First-principles data

Sc4RhCu2Pb (R-3m, No. 166)
functional: PET-OMat-S (machine-learned potential)
polycrystalline shear modulus in the Voigt-Reuss-Hill approximation: 33.37 GPa
E_VRH: 88.32 GPa
elastic stiffness c11: 136.0 GPa
elastic stiffness c12: 68.51 GPa
elastic stiffness c13: 55.84 GPa
elastic stiffness c33: 121.4 GPa

SrCaFeH6 (F-43m, No. 216)
functional: PBEsol
polycrystalline shear modulus in the Voigt-Reuss-Hill approximation: 38.34 GPa
E_VRH: 94.42 GPa
elastic stiffness c11: 124.4 GPa
elastic stiffness c12: 25.66 GPa
elastic stiffness c44: 32.34 GPa

Pt6Cu2Zn (Fmmm), on the lattice of Au6Cu2Zn
functional: PET-OMat-S (machine-learned potential)
polycrystalline shear modulus in the Voigt-Reuss-Hill approximation: 35.75 GPa
E_VRH: 97.08 GPa
ν_H: 0.358
longitudinal acoustic velocity (polycrystalline average): 3.223 km s⁻¹
speed of sound (shear waves, polycrystal): 1.517 km s⁻¹
Debye temperature from elastic constants: 201.0 K

Nb2WSiGe5 (C2)
functional: PET-MAD-S 1.6 (machine-learned potential)
polycrystalline shear modulus in the Voigt-Reuss-Hill approximation: 119.8 GPa
E_VRH: 283.6 GPa
ν_H: 0.183
longitudinal acoustic velocity (polycrystalline average): 5.832 km s⁻¹
speed of sound (shear waves, polycrystal): 3.632 km s⁻¹
Debye temperature from elastic constants: 478.4 K

Y3ScAl4O12 (Pm, No. 6)
functional: r2SCAN
polycrystalline shear modulus in the Voigt-Reuss-Hill approximation: 124.8 GPa
E_VRH: 313.6 GPa
ν_H: 0.257
longitudinal acoustic velocity (polycrystalline average): 8.656 km s⁻¹
speed of sound (shear waves, polycrystal): 4.951 km s⁻¹

Cd2ZnC10N4O8H14Cl4 (P-1, No. 2)
functional: PET-OMat-S (machine-learned potential)
polycrystalline shear modulus in the Voigt-Reuss-Hill approximation: 9.47 GPa
E_VRH: 24.30 GPa
ν_H: 0.283
longitudinal acoustic velocity (polycrystalline average): 3.756 km s⁻¹
speed of sound (shear waves, polycrystal): 2.066 km s⁻¹
Debye temperature from elastic constants: 291.1 K

Au6InSn (Cmmm, No. 65)
functional: PET-OMat-S (machine-learned potential)
polycrystalline shear modulus in the Voigt-Reuss-Hill approximation: 16.92 GPa
E_VRH: 47.85 GPa
ν_H: 0.413
longitudinal acoustic velocity (polycrystalline average): 2.782 km s⁻¹
speed of sound (shear waves, polycrystal): 1.069 km s⁻¹
Debye temperature from elastic constants: 133.3 K

Na2ThP2 (P-3m1, No. 164)
functional: r2SCAN
polycrystalline shear modulus in the Voigt-Reuss-Hill approximation: 33.20 GPa
E_VRH: 81.95 GPa
elastic stiffness c11: 112.7 GPa
elastic stiffness c12: 33.52 GPa
elastic stiffness c13: 29.56 GPa

WCr2PtC (P4/mmm, No. 123)
functional: MACE-MPA-0 (machine-learned potential)
polycrystalline shear modulus in the Voigt-Reuss-Hill approximation: 124.6 GPa
E_VRH: 324.7 GPa
frequency of the highest optical mode at Γ in the computed cell: 854.2 cm⁻¹
ν_H: 0.303
longitudinal acoustic velocity (polycrystalline average): 5.809 km s⁻¹
speed of sound (shear waves, polycrystal): 3.088 km s⁻¹

Nb8Fe (I4/mmm, No. 139)
functional: PET-OMat-S (machine-learned potential)
polycrystalline shear modulus in the Voigt-Reuss-Hill approximation: 28.84 GPa
E_VRH: 82.12 GPa
elastic stiffness c11: 253.5 GPa
elastic stiffness c12: 132.4 GPa
elastic stiffness c13: 142.0 GPa
elastic stiffness c33: 272.1 GPa

TiRu4Al3 (Cmcm, No. 63)
functional: MACE-MPA-0 (machine-learned potential)
polycrystalline shear modulus in the Voigt-Reuss-Hill approximation: 114.5 GPa
E_VRH: 287.0 GPa
frequency of the highest optical mode at Γ in the computed cell: 322.1 cm⁻¹
configurational energy (I4/mmm ordering taken as zero): 12.95 meV atom⁻¹
ν_H: 0.253
longitudinal acoustic velocity (polycrystalline average): 6.602 km s⁻¹

Au7Al (I4/mmm, No. 139)
functional: PET-OMAD-S (machine-learned potential)
polycrystalline shear modulus in the Voigt-Reuss-Hill approximation: 21.57 GPa
E_VRH: 61.87 GPa
elastic stiffness c11: 176.4 GPa
elastic stiffness c12: 145.1 GPa
elastic stiffness c13: 146.6 GPa
elastic stiffness c33: 175.8 GPa

PtSe2O8 (C2/m), on the lattice of PtS2O8
functional: r²SCAN+rVV10
polycrystalline shear modulus in the Voigt-Reuss-Hill approximation: 17.66 GPa
E_VRH: 46.61 GPa
ν_H: 0.320

TlCoF6 (R-3, No. 148)
functional: PET-OMat-S (machine-learned potential)
polycrystalline shear modulus in the Voigt-Reuss-Hill approximation: 22.11 GPa
E_VRH: 50.66 GPa
elastic stiffness c11: 44.79 GPa
elastic stiffness c12: -2.38 GPa
elastic stiffness c13: 21.43 GPa
elastic stiffness c33: 67.43 GPa

Sc2Rh4ZnAl (R-3m, No. 166), in the unit cell of Sc2Rh4ZnSn
functional: PET-OMat-S (machine-learned potential)
polycrystalline shear modulus in the Voigt-Reuss-Hill approximation: 58.40 GPa
E_VRH: 151.1 GPa
elastic stiffness c11: 199.5 GPa
elastic stiffness c12: 83.77 GPa
elastic stiffness c13: 82.76 GPa
elastic stiffness c33: 199.7 GPa

Pd5Ni7 (Cmmm, No. 65)
functional: EAM (force field)
polycrystalline shear modulus in the Voigt-Reuss-Hill approximation: 47.84 GPa
E_VRH: 130.1 GPa
ν_H: 0.360
longitudinal acoustic velocity (polycrystalline average): 4.629 km s⁻¹
speed of sound (shear waves, polycrystal): 2.166 km s⁻¹
Debye temperature from elastic constants: 310.4 K